When Nb on the Zr site adjacent to an O interstitial in monoclinic zirconium oxide (P2_1/c) (charge 0, spin 1/2, about C1 symmetry, nucleus: Zr with 8 O at 2.05 to 2.38 Å, 2.19 Å from the atom with the most spin) is calculated with HSE06 (remark: this charge is never the stable one), the ⁹¹Zr quadrupole coupling constant CQ is 21.8 MHz, the asymmetry of the EFG tensor is 0.62, the net spin within the atom's Voronoi cell is -0.015 electrons, the s-orbital spin population in the atom's PAW sphere is -0.003 electrons, the Np↑ − Np↓ in the atom's PAW sphere is -0.001 electrons and the d-projected spin magnetization within the atom's PAW sphere is -0.011 electrons.